DFT results

- ordered W₀.₇₅Mo₀.₂₅Si₂ (space group Immm), (010) surface plane, film thickness 7.9 Å: DFT (PBE) density of electronic states g(E) within roughly 0.2 eV on either side of the Fermi level 0.551 states/eV per atom
- Al3B2P5 (space group Imm2): HSE06@PBE calculated energy band gap 1.30 eV
- lead diiodide (PbI₂) (space group P4₂/mnm), (001) surface plane, film thickness 4.7 Å: HSE06@PBE calculated energy band gap 3.29 eV; vs lab value: bulk PbI2 (P-3m1): band gap = 2.52 eV (bulk crystal)
- zirconium diselenide (ZrSe₂), two-dimensional crystal: DFT (PBE) highest Γ-point phonon frequency of the simulation cell 250.9 1/cm
- rutile iridium dioxide, Ir-site Ta (TaIr), 1 of 8 replaced: r2SCAN meta-GGA density of electronic states g(E) within roughly 0.4 eV on either side of the Fermi level 0.397 states/eV per atom
- Ir₂MgO₄ (space group Fd-3m), neutral vacancy on the O sublattice (VO), 28-atom supercell: DFT-LDA calculated largest E_g near the Fermi energy 0.510 eV, calculated HOMO-LUMO gap 0.510 eV
- Sn4Cu3Au (space group P-3m1): DFT (PBE) density 8.772 g/cc, nearest-neighbor distance averaged over all atoms 2.652 Å, a-axis lattice constant 4.255 Å, cell parameter along the c axis 10.41 Å, mean interatomic distance between copper and its 8 nearest neighbouring atoms 2.708 Å, mean interatomic distance between gold and its 8 nearest neighbouring atoms 2.825 Å
- Au3AgIn (space group P3m1): DFT (PBE) volume per atom 21.1 Å³/atom
- La12AlGaAs2 (space group I4/mmm): r2SCAN meta-GGA density of electronic states g(E) within roughly 0.4 eV on either side of the Fermi level 1.125 states/eV per atom
- potassium metal (K) (space group Im-3m), (111) surface plane, film thickness 12.2 Å: r2SCAN meta-GGA (remark: doubtful: it includes the strain energy of another functional's geometry) E_surf 0.14 J m⁻²; vs lab value: K (bcc, Im-3m): mean surface energy = 0.149 J/m²
- Ta3MoWC5 (space group Imm2): DFT (PBE) B_0 333 GPa
- InAlGaScO₆ (space group R3), Sc-site Zr (ZrSc), 1 of 4 replaced: MACE-MPA-0 (machine-learned potential) substitution energy 0.36 eV